First-principles data

r²SCAN ΔSCF on r²SCAN+rVV10 geometries gives a C atom (bonded to 2 H, C and Si) of intact adsorbed (3-aminopropyl)triethoxysilane on amorphous Al2O3 bearing 7.2 OH groups per square nanometer (surface coverage 0.45 nm⁻²) (remark: not checked against measurements; one small patch, and a learned potential made the glass; the surface is metastable, as it has a lower form) a core-level C 1s binding-energy shift (relative to C bonded to 2 H, C and Si in gaseous APTES) of 0.06 eV, an initial-state part of the C 1s shift (relative to C bonded to 2 H, C and Si in gaseous APTES) of 0.83 eV and a final-state (screening) part of the C 1s shift (relative to C bonded to 2 H, C and Si in gaseous APTES) of -0.77 eV.

r²SCAN on HSE06 geometries gives the complex formed by a Sc atom occupying an Al lattice site and a N-site vacancy in w-AlN (charge -2, spin 1/2, about C1 symmetry, nucleus: Al with 3 N at 1.95 to 1.97 Å, 2.81 Å from the atom with the most spin) (remark: the isotropic part lacks core polarization) an a_iso(²⁷Al) of 170 MHz and an axial part b of the aluminum-27 hyperfine interaction (A∥ = A_iso + 2b) of 13.6 MHz.